First-principles data

cubic dicopper telluride; r²SCAN+rVV10; ΔEf: 0.1 eV/atom [experiment: Cu2Te (phase not stated): formation enthalpy = -10 kcal/mol (298 K)]
B6Ta5 in Cmmm; r²SCAN; ΔEf: -0.8 eV/atom
Ru3S2Sn2 in R-3m; r²SCAN; ΔEf: -0.3 eV/atom
Ba3Nb4O13 in I4/mmm; r²SCAN; ΔEf: -3.1 eV/atom
Ca2NiO4 in I4/mmm; r²SCAN; ΔEf: -2.2 eV/atom
BaF6W in C2/m; r²SCAN+U; ΔEf: -3.3 eV/atom
strontium pentafluoroaluminate in Pnma; r²SCAN; ΔEf: -4.0 eV/atom
AgLaMg in P-62m; GGA-PBE; ΔEf: -0.3 eV/atom
CuO4Rb4 in P-1; r²SCAN; ΔEf: -1.1 eV/atom
Li2BrCl3 in R-3m; r²SCAN; ΔEf: -1.4 eV/atom
Cu2IrOsZn4 in Amm2; r²SCAN; ΔEf: 0.0 eV/atom
Ag5Hg2Cl9 in I4/mmm; r²SCAN; ΔEf: -0.6 eV/atom
SrFe2TeF4 in C2; r²SCAN+U; ΔEf: -2.4 eV/atom
CuF6K2Mn in Cmmm; r²SCAN+U; ΔEf: -2.7 eV/atom
CsTe3TmZn in Cmcm; r²SCAN; ΔEf: -1.3 eV/atom
BeCo3P2Ta3 in P-62m; r²SCAN; ΔEf: -0.6 eV/atom
half-Heusler ScNiSb in F-43m; r²SCAN+rVV10; ΔEf: -1.0 eV/atom
KLiBe2H6 in I4/mmm; r²SCAN; ΔEf: -0.3 eV/atom
HfVF6 in R-3; r²SCAN; ΔEf: -3.7 eV/atom
Ba3CO5 in C2/m; r²SCAN; ΔEf: -2.5 eV/atom
ordered TlI0.5Br0.5 in P4/mmm; r²SCAN+rVV10; ΔEf: -0.8 eV/atom
CaZn2 in Imma; r²SCAN; ΔEf: -0.3 eV/atom [experiment: formation enthalpy = -22.5 kcal/mol (298 K)]
F5MnRbTl in Pmmm; r²SCAN+U; ΔEf: -2.7 eV/atom
BiEuFS2 in P4/nmm; r²SCAN; ΔEf: -2.0 eV/atom
Li2PtF6 in P-31m; r²SCAN+rVV10; ΔEf: -2.3 eV/atom
Cs3I9W2 in R3m; r²SCAN+rVV10; ΔEf: -0.8 eV/atom
CrMnNaO4 in Imma; r²SCAN+U; ΔEf: -2.1 eV/atom
ScCuAl2 in Cmcm; r²SCAN; ΔEf: -0.5 eV/atom
Na4MoO4(SO4) in F222; r²SCAN; ΔEf: -2.1 eV/atom
manganese hexafluorozirconate in P63/mmc; r²SCAN+U; ΔEf: -3.6 eV/atom
LiBe2(BO3)F2 in P1; r²SCAN+rVV10; ΔEf: -3.0 eV/atom
Bi2Br9K3 in R32; r²SCAN+rVV10; ΔEf: -1.3 eV/atom